Calculated properties

Calculations on Ti(Sr) in scheelite-type SrMoO4 (site fraction 1/8) with r²SCAN yield a net spin moment of the cell of 2 μB and a largest spin moment on one atom of 1.339 μB.
With r²SCAN, we obtain for Ir(Mg) in wurtzite MgSe (with 2.78% iridium) a net spin moment of the cell of 3 μB and a largest spin moment on one atom of 1.737 μB.
Calculations on Bi(Ba) in cubic Ba2NbIrO6 (Fm-3m) (site fraction 1/8) with TASK (remark: doubtful) yield a net spin moment of the cell of 0.995 μB.
Calculations on Re(Mg) (4-fold site) in orthorhombic Mg2SiO4 (Cmc21) (site fraction 1/12) with LDA yield a net spin moment of the cell of 3 μB and a largest spin moment on one atom of 2.194 μB.
With GGA-PBEsol, we obtain for neutral V(Rb) (13-fold site) in tetragonal Rb5CoTeO2 (P4/mmm) (36 atoms/cell) a net spin moment of the cell of 9 μB and a largest spin moment on one atom of 1.806 μB.
With EV93, we obtain for P(Se) (site 5 of 5) in monoclinic MgZn5SSe5 (Pm) (site fraction 1/10) (remark: doubtful: the moment doesn't fit the electron count, so bands are partly filled on this k-mesh) a net spin moment of the cell of 0.545 μB and a largest spin moment on one atom of 0.104 μB.
With GGA-PBEsol, we obtain for neutral V(Ti) (site 1 of 2) in orthorhombic ZrTi2GeO8 (Cmm2) (48 atoms/cell) a net spin moment of the cell of 2.004 μB and a largest spin moment on one atom of 0.444 μB.
With LDA, we obtain for Cu substituting for Hg in HgO (P3221) (1 in 12) a net spin moment of the cell of 1 μB and a largest spin moment on one atom of 0.551 μB.